First-principles data

| Formula | Symmetry | Case | Functional | Remark | Result | measured |
|---|---|---|---|---|---|---|
| Ti3Fe4Ga | P4/mmm | +4.5% biaxial strain in the (001) plane | SCAN | - | R(589 nm) 56.59 %; index of refraction n for 589 nm light 4.908; optical constant k at λ = 589 nm 3.213; index of refraction n for 193 nm light 1.143; optical constant k at λ = 193 nm 2.070 | - |
| CdGeO3 | R-3c | at 10 GPa | GGA-PBEsol | - | static dielectric constant ε0 26.6 | - |
| C18H16N2O4 | P-1 | at 3 GPa | PET-OMat-S+D3(BJ) (machine-learned potential) | - | lowest optical-branch frequency at the BZ center (negative for an imaginary mode) 69.71 cm^-1 | - |
| InGa5P6 | Pmm2 | +1.5% shear strain between [100] and [010] | GGA-PBEsol | - | mean distance to the closest neighbouring atom 2.367 Å; shortest In–X distance (X in the first shell) 2.497 Å; maximum first-shell In–neighbour separation r_max 2.521 Å | - |
| Co2TaSi2 | I4/mmm | - | PET-OMat-S (machine-learned potential) | - | lowest optical-branch frequency at the BZ center (negative for an imaginary mode) 117.5 cm^-1 | - |
| Sn4Ge4SeSTe6 | P-1 | +1.2% biaxial strain in the (001) plane | r2SCAN meta-GGA | - | maximum first-shell S–neighbour separation r_max 3.179 Å; strain component in the direction normal to (001) -0.610 % | - |
| Co8Pt | I4/mmm | - | GGA-PBEsol | - | V/N 11.0 Å^3/atom | - |
| Hf3TiO2 | C2/m | on the lattice of Hf3ZrO2 | r²SCAN+D3(BJ) | - | density of states N(E) averaged over approximately EF ± 0.4 eV 0.399 states/eV per atom | - |
| BaGa2Se2Te2 | Cccm | - | r2SCAN meta-GGA | - | conduction-band effective mass 0.35 m₀ | - |
| LiBi4Ta3O14 | C2/c | - | r2SCAN meta-GGA | - | lowest optical-branch frequency at the BZ center (negative for an imaginary mode) 46.14 cm^-1; mean high-frequency relative permittivity 5.487; static refractive index n(0) averaged over directions 2.342 | - |
| MnNi10 | C2/m | +3.6% uniaxial strain along [010], other dimensions held | vdW-DF2 | - | density of states N(E) averaged over approximately EF ± 0.4 eV 1.473 states/eV per atom; near-EF spin polarization -34.80 %; maximum site-projected spin moment 3.052 Bohr magnetons | - |
| Rh2In2Sn | P-3m1 | - | HISS | without LO-TO splitting | highest Γ-point phonon frequency 202 cm^-1 | - |
| Pd6SbTe2 | I4mm | - | r²SCAN-L | doubtful: it includes the strain energy of another functional's geometry | formation enthalpy -0.32 eV atom⁻¹ | - |
| Sn5Hg2Se3Te4 | Imm2 | - | PET-OMAD-S (machine-learned potential) | - | V/N 27.9 Å^3/atom | - |
| Y5Ga3N8 | C222 | on the lattice of Sc5Ga3N8 | GGA-PBEsol | doubtful | mh* (harmonic average over directions) 0.385 m₀ | - |
| ordered Y3Sc0.5In0.5N4 | P2/m | +0.8% uniaxial strain along [100] | GW (G0W0@PBEsol) | - | computed energy gap 1.12 eV | - |
| WC-type RuB | - | - | OFR2 | - | density of states N(E) averaged over approximately EF ± 0.2 eV 0.273 states/eV per atom; mean magnitude of the group velocity on the Fermi surface 6.666 10⁵ m/s | - |
| Ni2Cu3 | Immm | +1% biaxial strain in the (100) plane | HISS | - | V/N 12.1 Å^3/atom | - |
| Cr7Sn | I4/mmm | - | SevenNet-0 (machine-learned potential) | doubtful: it relaxed to a cell whose proportions differ from the given one's by over 8% | V/N 12.9 Å^3/atom | - |
| Mg2Si | Pnma | at 8 GPa | HSE06 hybrid DFT | - | computed energy gap 0.00 eV | Mg2Si (antifluorite, Fm-3m) at ambient pressure: band gap 0.77 eV (0 K, indirect) |
| GaAl4P4Bi | R3m | - | r2SCAN meta-GGA | - | mass density 3.790 g cm⁻³; mean distance to the closest neighbouring atom 2.396 Å; length of lattice vector a 3.972 Å; c lattice constant 49.11 Å; avg. NN distance at the Bi site (4 neighbors) 2.634 Å | - |
| ScSbY2O6 | R3 | - | r2SCAN meta-GGA | doubtful | mh* (harmonic average over directions) 4.901 m₀ | - |
| SrPdZnAs2 | I-4m2 | - | MS-B86bl | - | computed energy gap 0.00 eV | - |
| BeSc2SiN4 | I-42m | on the lattice of BeAl2SiN4 | GGA-PBEsol | - | mh* (harmonic average over directions) 1.312 m₀; C11 323.2 GPa; C12 302.5 GPa; C13 302.7 GPa; C33 355.2 GPa | - |